Calculated properties

| Formula | Space group | Functional | Result |
|---|---|---|---|
| rhombohedral LiAc2IrO6 | R-3 | r²SCAN | net magnetization 0.18 T |
| tetragonal Sr8Rh3TaO16 | I-4 | r²SCAN | net magnetization 0.049 T; spin polarization at the Fermi level -63 % |
| monoclinic Ca2AlMoO6 | P21/c | r2SCAN+U | net magnetization 0.11 T |
| monoclinic C18H12CuN2O2 | P21/c | r2SCAN+rVV10 | net magnetization 0.036 T |
| tetragonal La8GaBi5 | I-4 | r2SCAN+rVV10 | net magnetization 0.089 T; spin polarization at the Fermi level 45 % |
| tetragonal BaAgCu2F8 | I-4 | r2SCAN+U | net magnetization 0.073 T; spin polarization at the Fermi level 100 % |
| triclinic C18H16CoN14O2 | P-1 | r2SCAN+rVV10 | net magnetization 0.071 T |
| Eu2SnBr6 | R-3m | r2SCAN+rVV10 | net magnetization 0.52 T; spin polarization at the Fermi level 80 % |
| Ta4Nb3Fe | P4/mmm | r²SCAN | net magnetization 0.068 T; spin polarization at the Fermi level -1 % |
| tetragonal TaNiIrGa | I-4m2 | r²SCAN | net magnetization 0.21 T; spin polarization at the Fermi level 5 % |
| Sr2MgRhO5 | Cmc21 | r²SCAN | net magnetization 0.10 T |
| trigonal Nb3V8Au | P3m1 | r²SCAN | net magnetization 0.066 T; spin polarization at the Fermi level -14 % |